DFT results

ZrCl4 on H-terminated GaN(0001) with 0.75 ML H relative to the top-layer Ga atoms, molecularly adsorbed at 0.95 per nm² by HSE06-D3//r2SCAN+rVV10 (remark: not checked against measurements; the slab has an unscreened polarization field; a bond of the surface opens) → adsorption energy (negative if bound) -2.47 eV
SiHCl3 adsorbed on the Si-terminated TaSi2(10-12) surface pre-covered by 7.9 Cl nm⁻², surface cell area 1.53 nm² by r2SCAN+rVV10//rev-vdW-DF2 (remark: the same calculation in rev-vdW-DF2 missed its lab check on clean surfaces; the surface itself rearranges; the layer rearranges into a lower form than its reference; may include a further rebuilding of the surface) → adsorption energy (negative if bound) -0.31 eV
NH-precovered Ru(0001) (5.7 NH per nm²) with adsorbed RuH2(PF3)4, surface cell area 1.59 nm² by rev-vdW-DF2 (remark: this method missed its lab check on clean surfaces; an adsorbed state may be short-lived; only a state on top of the layer, and a chemisorbed one may have been missed; it may split as it lands) → adsorption energy (negative if bound) -0.66 eV
Cl adatom on Si-terminated tetragonal WSi2(112) at an initial N coverage of 7.2 nm⁻², surface cell area 1.24 nm² by optB88-vdW//rev-vdW-DF2 (remark: the same calculation in rev-vdW-DF2 missed its lab check on clean surfaces; the surface itself rearranges) → adsorption energy (negative if bound) -3.84 eV, change in adsorption energy from the clean surface (positive if weaker) -0.04 eV
Al(CH3)2Cl adsorbed on Al-terminated RuAl(100) precovered with 2.5 (EtCp) per nm², 1.61 nm² cell by r2SCAN+rVV10//rev-vdW-DF2 (remark: the same calculation in rev-vdW-DF2 missed its lab check on clean surfaces; the search may have missed a lower arrangement of the layer) → adsorption energy (negative if bound) -1.15 eV
Pt(CH2CHCH2)2(ads) on Pt(111) by RPBE//rev-vdW-DF2 (remark: the same calculation in rev-vdW-DF2 missed its lab check) → adsorption energy (negative if bound) -1.20 eV, formation energy (against Pt(s), CH4(g) and H2(g)) 6.58 eV
SiH3N(CH3)2 adsorbed on Ni/Si-terminated NiSi(111) precovered with 6.9 Cl per nm², 1.16 nm² cell by rev-vdW-DF2 (remark: this method missed its lab check on clean surfaces) → adsorption energy (negative if bound) -0.74 eV
CO/Ge(100)-(2×1) with SH and H on opposite ends of each dimer and every SH on the same side of the row, molecularly adsorbed at 0.78 per nm² by RPBE-D3//r2SCAN+rVV10 (remark: not checked against measurements) → adsorption energy (negative if bound) -0.12 eV
CO on CO-precovered Ir(211) (precoverage 7.3 nm⁻²), surface cell area 1.09 nm² by r2SCAN+rVV10//rev-vdW-DF2 (remark: the same calculation in rev-vdW-DF2 missed its lab check on clean surfaces; the layer rearranges into a higher form than its reference, and a lower one may exist; the layer has a lower arrangement that the search missed) → adsorption energy (negative if bound) -2.24 eV, change in adsorption energy from the clean surface (positive if weaker) 0.47 eV
C2H4 adsorbed on hydroxylated monoclinic HfO2(-111), with 2.3 terminal OH, 2.3 bridging OH and 2.3 H2O per nm², coverage 0.76 per nm², intact by HSE06-D3//r2SCAN+rVV10 (remark: not checked against measurements) → adsorption energy (negative if bound) -0.48 eV
SiH2(NHtBu)2 adsorbed on hydroxylated rutile SnO2(110), with 4.7 terminal OH and 4.7 bridging OH per nm², coverage 0.58 per nm², intact by HSE06-D3//r2SCAN+rVV10 (remark: not checked against measurements; depends on the slab's thickness; at best metastable, as a reacted form is lower in r2SCAN+rVV10) → adsorption energy (negative if bound) -0.97 eV
Si2H6 on the Si-terminated CoSi2(111) surface with a precoverage of 3.4 EtCp per nm², surface cell area 1.49 nm² by RPBE//rev-vdW-DF2 (remark: the same calculation in rev-vdW-DF2 missed its lab check on clean surfaces; the layer has a lower arrangement that the search missed) → adsorption energy (negative if bound) 0.26 eV